Simulation summary

the aqueous cleavage of the Si-N bond of Si(NH2)3-NHSiF3 (a cluster model of silicon nitride) by HF with H3O⁺, 3 further explicit waters, etchant at 1 mol/L, its parts already together, an alternative to the lowest path found, associative path; ωB97M-V/SMD//B3LYP-D4 (remark: this method missed its lab check; ωB97M-V's Si-N barriers are far below those from measured etch rates); activation free energy at 25 °C (largest rise from the reactants or any earlier minimum) 97.1 kJ/mol